First-principles data

the gas-phase protolysis TiCpCl3 + N2H4 → Ti(NH2NH)CpCl2 + HCl
functional: transition-state theory with Eckart tunneling on PW6B95-D3(BJ)//ωB97X-D3(BJ)
remark: the same calculation in ωB97M-V missed its lab check on rates; one step's saddle wasn't found in DFT
log10 of the rate constant in cm³ molecule⁻¹ s⁻¹ (100 °C, high-pressure limit): -17.6
log10 of the rate constant in cm³ molecule⁻¹ s⁻¹ (200 °C, high-pressure limit): -17.3
log10 of the rate constant in cm³ molecule⁻¹ s⁻¹ (300 °C, high-pressure limit): -17.1
log10 of the rate constant in cm³ molecule⁻¹ s⁻¹ (400 °C, high-pressure limit): -16.9

gas-phase reaction WO2Cl2 + (CH3)2NNH2 → WO2(CH3N(CH3)NH)Cl + HCl
functional: transition-state theory with Eckart tunneling on ωB97M-V//ωB97X-D3(BJ)
remark: this method missed its lab check on rates
log10 of the rate constant in cm³ molecule⁻¹ s⁻¹ (100 °C, high-pressure limit): -17.1
log10 of the rate constant in cm³ molecule⁻¹ s⁻¹ (200 °C, high-pressure limit): -16.8
log10 of the rate constant in cm³ molecule⁻¹ s⁻¹ (300 °C, high-pressure limit): -16.5
log10 of the rate constant in cm³ molecule⁻¹ s⁻¹ (400 °C, high-pressure limit): -16.3